Calculations on Sc₆Ga₂O (202̄1) [P3̄m1] with r2SCAN+rVV10 yield a surface energy γ of 1.41 J m-2.

Calculations on the (100) surface of CuGaGeTe4 [I-4] with r2SCAN+rVV10 yield a surface energy γ of 0.48 J m-2.

With r2SCAN meta-GGA, we obtain for NaY₁₈Cu₅Si₆S₄₂ (112̄0) [R3] a surface energy γ of 0.69 J m-2.

Calculations on NaSmO₂ (100) [I4₁/amd] with r2SCAN meta-GGA yield a surface energy γ of 0.79 J m-2.

With r2SCAN meta-GGA, we obtain for the (0001) surface of DyMg2Cu9 [P63/mmc] a surface energy γ of 1.43 J m-2.

Calculations on the (33-1) surface of Cd2ZnSe3 [Cc] with r2SCAN+rVV10 yield a surface energy γ of 0.50 J m-2.

Calculations on WSe₇F₄₈ (112̄0) [R3̄] with r2SCAN+rVV10 yield a surface energy γ of 0.13 J m-2.

With r2SCAN meta-GGA, we obtain for tantalum monoarsenide (103) [I4₁md] a surface energy γ of 1.86 J m-2.

Calculations on Zr₆Ru₇Al₁₆ (210) [Fm3̄m] with r2SCAN+rVV10 yield a surface energy γ of 2.30 J m-2.

Calculations on Cd₂InBi₅ (001) [Cm] with r2SCAN+rVV10 yield a surface energy γ of 0.50 J m-2.

Calculations on the (102) surface of G-La2Si2O7 [P21/c] with r2SCAN meta-GGA yield a surface energy γ of 1.03 J m-2.

Calculations on the (0001) surface of 1T-CrTe2 [P-3m1] with r2SCAN+rVV10 yield a surface energy γ of 0.27 J m-2.

With r2SCAN meta-GGA, we obtain for NaAg₅ (112̄0) [P6/mmm] a surface energy γ of 0.79 J m-2.

With GGA-PBEsol, we obtain for the (010) surface of TiV2Ga [Cmcm] a surface energy γ of 1.65 J m-2.

Calculations on the (101) surface of MoMn3B4 [Pm] with r2SCAN meta-GGA yield a surface energy γ of 2.73 J m-2.

With r2SCAN meta-GGA, we obtain for HfTaB₂ (001) [Amm2] a surface energy γ of 2.84 J m-2.